First-principles data

With PBEsol, we obtain for orthorhombic NaAgH2O2 (P21212, No. 18) (+3% strain along [100], no Poisson relaxation) a mean distance to the nearest neighbour of 1.390 Å, a shortest distance from Na to its first shell of neighbours of 2.302 Å and a longest distance from Na to its first shell of neighbours of 2.331 Å. With PBE, we obtain for cubic LiNiGa2 (Fm-3m, No. 225) (in the LiPtGa2 lattice) a mean distance to the nearest neighbour of 2.677 Å and a mean distance from the Ni site to its 8 nearest neighbours of 2.677 Å. With PBE, we obtain for orthorhombic MnCu2 (Pnma, No. 62) (+4.5% strain along [100], no Poisson relaxation) a mean distance to the nearest neighbour of 2.599 Å, a shortest distance from Mn to its first shell of neighbours of 2.576 Å and a longest distance from Mn to its first shell of neighbours of 2.742 Å. Calculations on a 2D form of TaTe2 with PBE yield a mean distance to the nearest neighbour of 2.809 Å, a height between the outermost atoms of 3.650 Å, a lattice constant a of 3.699 Å and a mean distance from the Te site to its 3 nearest neighbours of 2.809 Å. Calculations on tetragonal ZrC2 (I41/amd, No. 141) (in the ZrO2 lattice) with PBE yield a mean distance to the nearest neighbour of 2.072 Å and a mean distance from the C site to its 3 nearest neighbours of 2.120 Å. Calculations on trigonal ordered MoS0.5SeTe0.5 (P3m1, No. 156) (+4.5% [11-20]/[0001] shear strain) with PBE+D3(BJ) yield a mean distance to the nearest neighbour of 2.519 Å, a shortest distance from Te to its first shell of neighbours of 2.693 Å and a longest distance from Te to its first shell of neighbours of 2.701 Å. With PBE, we obtain for hexagonal-diamond Ge (P63/mmc) (+3% shear strain between [1-100] and [0001]) a mean distance to the nearest neighbour of 2.486 Å, a shortest distance from Ge to its first shell of neighbours of 2.483 Å and a longest distance from Ge to its first shell of neighbours of 2.508 Å. With r2SCAN, we obtain for a 2D form of WSeTe (strained +1.2% along both in-plane axes) a mean distance to the nearest neighbour of 2.604 Å, a height between the outermost atoms of 3.720 Å, a shortest distance from W to its first shell of neighbours of 2.541 Å and a longest distance from W to its first shell of neighbours of 2.733 Å. With PBEsol, we obtain for CdZnSe2 (R3m) (+3% biaxial strain in the (0001) plane, other dimensions held) a mean distance to the nearest neighbour of 2.531 Å, a shortest distance from Zn to its first shell of neighbours of 2.461 Å and a longest distance from Zn to its first shell of neighbours of 2.560 Å. Calculations on tetragonal Ti2PdZn (P4/mmm, No. 123) (+2% biaxial strain in (001), no Poisson relaxation) with PBEsol yield a mean distance to the nearest neighbour of 2.737 Å, a shortest distance from Zn to its first shell of neighbours of 2.735 Å and a longest distance from Zn to its first shell of neighbours of 3.263 Å. Calculations on a 2D form of MoSnS4 with PBE yield a mean distance to the nearest neighbour of 2.452 Å, a height between the outermost atoms of 2.863 Å, a lattice constant a of 3.475 Å, a lattice constant b of 6.514 Å and a mean distance from the Mo site to its 6 nearest neighbours of 2.437 Å. Calculations on rhombohedral K2SrC2O6 (R-3m, No. 166) (in the K2CaC2O6 lattice) with PBEsol yield a mean distance to the nearest neighbour of 1.663 Å and a mean distance from the Sr site to its 6 nearest neighbours of 2.393 Å. Calculations on a 2D form of ordered Mg0.5Cd0.5Cl2 (strained +1.5% along both in-plane axes) with PBEsol yield a mean distance to the nearest neighbour of 2.547 Å, a height between the outermost atoms of 2.868 Å, a shortest distance from Cl to its first shell of neighbours of 2.495 Å and a longest distance from Cl to its first shell of neighbours of 2.661 Å. With PBE+D3(BJ), we obtain for orthorhombic BeCl2 (Ibam, No. 72) (in the BeBr2 lattice) a mean distance to the nearest neighbour of 2.053 Å and a mean distance from the Cl site to its 2 nearest neighbours of 2.053 Å. With PBEsol, we obtain for a 2D form of NaSbBr4 (in the AgSbBr4 lattice) a mean distance to the nearest neighbour of 2.806 Å, a height between the outermost atoms of 3.341 Å and a mean distance from the Na site to its 6 nearest neighbours of 2.918 Å. With PBE+D3(BJ), we obtain for trigonal TiSSe (P3m1, No. 156) (in the MoSSe lattice) a mean distance to the nearest neighbour of 2.444 Å and a mean distance from the Ti site to its 6 nearest neighbours of 2.459 Å. With PBEsol, we obtain for tetragonal CuO (P42/mmc, No. 131) (in the AgO lattice) a mean distance to the nearest neighbour of 2.116 Å and a mean distance from the Cu site to its 4 nearest neighbours of 2.116 Å. With PBEsol, we obtain for Al2ZnSnO6 (P-6m2) (on the lattice of Sc2ZnSnO6) a mean distance to the nearest neighbour of 2.030 Å and a mean distance from the Al site to its 3 nearest neighbours of 2.058 Å. With PBEsol, we obtain for a 2D form of PtTa2S4Se2 a mean distance to the nearest neighbour of 2.422 Å, a height between the outermost atoms of 3.825 Å, a lattice constant a of 3.267 Å, a lattice constant b of 18.20 Å and a mean distance from the Pt site to its 4 nearest neighbours of 2.360 Å. Calculations on tetragonal ordered Ba0.5Sr0.5TiO3 (P4/mmm, No. 123) (+3% strain along [001], no Poisson relaxation) with PBEsol yield a mean distance to the nearest neighbour of 2.145 Å, a shortest distance from Ba to its first shell of neighbours of 2.787 Å and a longest distance from Ba to its first shell of neighbours of 2.879 Å. With PBE, we obtain for Ga5PAs4 (R3m) (on the lattice of In5PAs4) a mean distance to the nearest neighbour of 2.639 Å and a mean distance from the Ga site to its 4 nearest neighbours of 2.660 Å. Calculations on Au2GaBSi2 (P-6m2) (on the lattice of Cu2GaBSi2) with PBEsol yield a mean distance to the nearest neighbour of 2.352 Å and a mean distance from the Au site to its 13 nearest neighbours of 2.750 Å. With PBE, we obtain for LaYAl2O6 (I-42m) (+3% biaxial strain in the (001) plane, other dimensions held) a mean distance to the nearest neighbour of 2.040 Å, a shortest distance from Y to its first shell of neighbours of 2.367 Å and a longest distance from Y to its first shell of neighbours of 2.367 Å. Calculations on monoclinic MoReC2Se2 (P2/m, No. 10) (in the MoCrC2Se2 lattice) with LDA yield a mean distance to the nearest neighbour of 2.115 Å and a mean distance from the Re site to its 2 nearest neighbours of 1.929 Å.